Calculated properties

When the (1 0 0) surface plane of Pt5NiGeSi2 (space group I-4m2) (slab thickness = 5.8 Å) is calculated with DFT (r2SCAN) (remark: doubtful: the cell's symmetry or starting geometry may have kept it from a lower structure), the mean nearest-neighbour distance is 2.381 Å, the z_max − z_min of the slab's atomic positions is 4.480 Å and the minimum atomic pair distance r_min is 2.318 Å. When the (0 1 0) surface plane of Ba2PtPd (space group P21/m) (slab thickness = 6.9 Å) is calculated with DFT (r2SCAN), the mean nearest-neighbour distance is 2.960 Å, the z_max − z_min of the slab's atomic positions is 4.839 Å and the minimum atomic pair distance r_min is 2.752 Å. We ran DFT (PBEsol) on the (0 1 0) surface plane of Co4Pt3Ni (space group Immm) (slab thickness = 7.5 Å) and found that its mean nearest-neighbour distance is 2.474 Å, its z_max − z_min of the slab's atomic positions is 5.681 Å and its minimum atomic pair distance r_min is 2.393 Å. We ran DFT (PBEsol) on the (1 0 0) surface plane of Rh4Ni3Ge (space group I4/mmm) (slab thickness = 9.5 Å) and found that its mean nearest-neighbour distance is 2.497 Å, its z_max − z_min of the slab's atomic positions is 7.899 Å and its minimum atomic pair distance r_min is 2.444 Å. We ran DFT (r2SCAN) on the (0 0 1) surface plane of Mn2Zn5 (space group C2/c) (slab thickness = 10.2 Å) (remark: not the ground state) and found that its mean nearest-neighbour distance is 2.613 Å, its z_max − z_min of the slab's atomic positions is 9.574 Å and its minimum atomic pair distance r_min is 2.509 Å. We ran DFT (PBEsol) on the (100) surface of BaAu (space group Pnma) (4.1 Å film) and found that its mean nearest-neighbour distance is 3.090 Å, its z_max − z_min of the slab's atomic positions is 2.783 Å and its minimum atomic pair distance r_min is 3.036 Å. When the (0 1 0) surface plane of Bi3AsTe3 (space group P21/m) (slab thickness = 10.8 Å) is calculated with DFT (PBEsol), the mean nearest-neighbour distance is 2.907 Å, the z_max − z_min of the slab's atomic positions is 8.628 Å and the minimum atomic pair distance r_min is 2.806 Å. When the (1 1 0) surface plane of Hf5CN4 (space group I4/mmm) (slab thickness = 9.0 Å) is calculated with DFT (r2SCAN), the mean nearest-neighbour distance is 2.169 Å, the z_max − z_min of the slab's atomic positions is 7.080 Å and the minimum atomic pair distance r_min is 2.053 Å.